First-principles data

Within r2SCAN+rVV10, CaSi₇N₁₀ (space group Pc) is found to have an E_f of -1.33 eV per atom.
Within PBE0, Li₂BaPbO₄ (space group I4̄2m) is found to have an E_f of -1.76 eV per atom.
Within HSE06 hybrid DFT, MnSc₂O₄ (space group Fd3̄m) is found to have an E_f of -3.22 eV per atom.
Ag₂SnTe₂Se (space group Cmc2₁) was studied in r2SCAN+rVV10, where its E_f equals -0.15 eV per atom.
In experiments on Ir2S3 (Pbcn), the formation enthalpy is -56 kcal/mol (298 K). Ir₂S₃ (space group Pbcn) was studied in r2SCAN+rVV10, where its E_f equals -0.52 eV per atom.
Within HSE06+D3, Sr2SCl2 (space group R-3m) is found to have an E_f of -2.63 eV per atom.
Within HSE06 hybrid DFT, ilmenite-type ZnGeO₃ is found to have an E_f of -1.64 eV per atom.
SrSb₃ (space group C2/m) was studied in r2SCAN meta-GGA, where its E_f equals -0.61 eV per atom.